Al₂BeC₂ [P6₃/mmc, hexagonal] | HSE06 hybrid DFT | theoretical bandgap: 0.65 eV
Cl₂CsRb [Fm-3m, cubic] | HSE06 hybrid DFT | theoretical bandgap: 6.59 eV
AcO₄Ta [I4₁/a, tetragonal] | r2SCAN meta-GGA | theoretical bandgap: 5.60 eV
O₈Rb₂V₂Zr [P-3, trigonal] | r2SCAN meta-GGA | theoretical bandgap: 3.77 eV
cubic O₃PbTi | HSE06 hybrid DFT | theoretical bandgap: 2.72 eV
F₆GaLiRb₂ [Fm-3m, cubic] | HSE06 hybrid DFT | theoretical bandgap: 8.85 eV
AsCs₂P₂ [Fmmm, orthorhombic] | r2SCAN meta-GGA | theoretical bandgap: 0.90 eV
BaSrTl6 [P-6m2] | r2SCAN meta-GGA | theoretical bandgap: 0.00 eV
Na2Pb2O3 [C2/m] | r2SCAN meta-GGA | theoretical bandgap: 2.63 eV
HgXe₃ [P6₃/mmc, hexagonal] | HSE06 hybrid DFT | theoretical bandgap: 5.31 eV
HNiPYb [P4/nmm, tetragonal] | r2SCAN meta-GGA | theoretical bandgap: 0.00 eV
Sc3AuHg2N2 [P-3m1] | r2SCAN+rVV10 | theoretical bandgap: 0.00 eV
AlSiTe₃ [P-31m, trigonal] | HSE06 hybrid DFT | theoretical bandgap: 1.61 eV
Bi₂O₆W [Fmm2, orthorhombic] | HSE06 hybrid DFT | theoretical bandgap: 3.42 eV
C₄N₄PdZn [I-4m2, tetragonal] | HSE06 hybrid DFT | theoretical bandgap: 4.52 eV
O₂S [P4₁2₁2, tetragonal] | r2SCAN+rVV10 | theoretical bandgap: 2.62 eV
tetragonal BiKO₆Ti₂ [P4mm, tetragonal] | HSE06 hybrid DFT | theoretical bandgap: 3.43 eV; vs expt.: K0.5Bi0.5TiO3 (alloy, P4mm): optical gap 3.01 eV (ceramic, direct, UV-visible)
N₂NaNb [Pna2₁, orthorhombic] | HSE06 hybrid DFT | theoretical bandgap: 3.35 eV
O₂₃Si₁₂ [P1, triclinic] | an optimally tuned hybrid | theoretical bandgap: 8.38 eV
α-CdO₄S | DD-r2SCANH with spin-orbit coupling | theoretical bandgap: 7.37 eV
RbTiF5 [C2/m] | HSE06 hybrid DFT | theoretical bandgap: 6.43 eV
I₂La₂O₄Th [I4/mmm, tetragonal] | r2SCAN+D4 | theoretical bandgap: 3.92 eV
Au2SnBr6 [Fddd] | HSE06 hybrid DFT | theoretical bandgap: 1.65 eV
AsBrSn [P3m1, trigonal] | r2SCAN+rVV10 | theoretical bandgap: 1.51 eV